Within r2SCAN+rVV10, rhombohedral platinum nickel silicide (PtNi3Si4) (space group R3) is found to have a computed band gap of 0.0 eV.
Within PBE0, cubic silver sulphide (space group Fm-3m) (P = 4 GPa) (remark: doubtful: the k-mesh, or the interpolation on it, may be too coarse) is found to have a computed band gap of 0.5 eV. Experiment gives Ag2S (P21/c) at ambient pressure a band gap of 1.14 eV.
Within DFT (PBE), tetragonal TiVCu3Cd3 intermetallic (space group P4mm) is found to have a computed band gap of 0.0 eV.
Within HSE06 hybrid DFT, ScGe2SbSe5 (space group P3m1) (-3% uniaxial strain along [1-100]) is found to have a computed band gap of 0.6 eV.
Within DFT (PBEsol), trigonal Mg3Si2GeSb6 (space group P31m) is found to have a computed band gap of 0.0 eV.
Within DFT (PBE), rhombohedral NiPd intermetallic (space group R-3m) (with the lattice vectors of NiCu) is found to have a computed band gap of 0.0 eV.
rock salt lead selenide (space group Fm-3m) was studied in HSEsol, where its computed band gap equals 0.8 eV. In the lab, PbSe (Fm-3m) shows a band gap of 0.27 eV (cubic, 300 K).
Within GW (G0W0@PBE), tetragonal indium gallium aluminum phosphide (InGa3Al2P6) (space group P-4m2) (ε_biax = -3% in the (110) plane) is found to have a computed band gap of 1.7 eV.
Within GFN1-xTB (tight binding), rhombohedral WMoS3Se (space group R3m) (ε_biax = -1.5% in the (0001) plane) is found to have a computed band gap of 0.8 eV.
Within RPBE, trigonal Zn2SeTe (space group P3m1) is found to have a computed band gap of 0.5 eV. Experimentally, ZnSe0.5Te0.5 (alloy, F-43m) has a band gap of 2.3 eV.
orthorhombic GeIn2S2Te2 (space group Imm2) was studied in r2SCAN+rVV10, where its computed band gap equals 0.0 eV.
Within HSE06@PBE, monoclinic silica (space group Cc) ([010] axis strained by -3.6%, remaining dimensions unchanged) is found to have a computed band gap of 7.6 eV. Measurements on unstrained SiO2 (phase not stated) find a band gap of 9.0 eV (indirect).
Within RPBE, monoclinic hafnium tetrachloride (space group C2/c) is found to have a computed band gap of 3.9 eV.
Within HSE06 hybrid DFT, trigonal Ga3B5N6P2 (space group P3m1) is found to have a computed band gap of 0.4 eV.
Within HSE06@PBE, trigonal indium gallium aluminum nitride (InGaAl2N4) (space group P3m1) (+2% biaxial (11-20) strain at constant perpendicular cell length) is found to have a computed band gap of 1.9 eV.
Ca3Zn6As3BiP2 (space group P31m) (+0.8% uniaxial strain along [11-20]) was studied in HSEsol, where its computed band gap equals 1.0 eV.